Calculated properties

formula & space group & case & theory & surface energy per unit area [J/m²] \\
\hline
Mg2Zn3S4Se & Imm2 & (100) surface, 7.8 Å film & PBEsol & 0.50 \\